compound & symmetry & system & method & remark & result & experimental value \\
\hline
WSiC₂ & P3m1, No. 156 & neutral carbon antisite on the tungsten site (C_W) (site 2 of 2), biaxially strained by -0.5% in the (0001) plane (ordered-cell indices), supercell of 32 atoms & GGA-PBEsol & - & mean outward shift of the defect site's first shell of neighbours -0.428 Å; largest shift of a host atom 0.576 Å & - \\
AlGa₄As₅(010) & Cm, No. 8 & film thickness 4.0 Å & HSE06@PBE & - & theoretical smallest direct gap 2.455 eV & Al0.2Ga0.8As (alloy, F-43m): band gap = 1.7 eV (film, host layers of quantum well solar cell) \\
L10 PtPd(110) & - & film thickness 17.5 Å & r²SCAN & - & density of states within about 0.2 eV of the Fermi level 1.765 states/eV per atom & - \\
Ga₃NAs₂(112̄0) & P3m1, No. 156 & film thickness 5.6 Å & LDA & - & electron affinity 4.67 eV & - \\
Mg₄Se₃Te & Cm, No. 8 & - & GGA-PBEsol & - & formation energy -1.10 eV/atom & - \\
Cs₂Te(110) & Pnma, No. 62 & film thickness 9.7 Å & GGA-PBEsol & - & surface energy 0.17 J/m2 & - \\
Al₃CoRu₂ & Cmmm, No. 65 & - & GGA-PBEsol & - & density of states within about 0.2 eV of the Fermi level 0.746 states/eV per atom; shear modulus (Hill average) 113.5 GPa; Young's modulus (Hill average) 288.3 GPa & - \\
zircon-type LuPO₄(110) & I4₁/amd, No. 141 & film thickness 9.6 Å & GGA-PBEsol & - & ionization potential 7.57 eV & - \\
Zn₄MgO₅ & Imm2, No. 44 & neutral zinc vacancy (V_Zn) (site 1 of 2), 30-atom supercell, referenced to the pure elements & PET-OMat-S (machine-learned potential) & - & formation energy 5.48 eV & - \\
MoTaS₂Se₂ & P3m1, No. 156 & neutral selenium antisite on the molybdenum site (Se_Mo), supercell of 24 atoms & PBE+D3(BJ) & - & mean outward shift of the defect site's first shell of neighbours 0.109 Å; largest shift of a host atom 0.216 Å & - \\
AlN & - & thin (110)-oriented layer, approximately 11 Å thick, with Ga on the outermost Al sites & GGA-PBE & - & ionization potential 5.96 eV & - \\
TiO₂(001) & Pnma, No. 62 & film thickness 4.5 Å & r²SCAN & - & mean distance to the nearest neighbour 1.855 Å; distance between the film's outermost nuclei 3.236 Å; shortest distance between two atoms 1.804 Å & - \\
zinc-blende InP & F-43m & (110) surface, 10.4 Å film & GGA-PBEsol & - & electron affinity 4.21 eV & electron affinity = 4.38 eV (single crystal, (110) face, photoelectric threshold minus gap) \\
HgS & - & thin (110)-oriented layer, approximately 10 Å thick, with Te on the outermost S sites & GGA-PBEsol & - & electron affinity 4.47 eV & - \\
Rb₂SbCl₆(111) & Fm3̄m, No. 225 & film thickness 17.5 Å & r²SCAN & - & mean distance to the nearest neighbour 2.742 Å; distance between the film's outermost nuclei 14.65 Å; shortest distance between two atoms 2.513 Å & - \\
TiHfSe₄ & C2/m, No. 12 & freestanding sheet, thickness of 2 layers & PBE+D3(BJ) & doubtful & density of states within about 0.2 eV of the Fermi level 0.164 states/eV per atom & - \\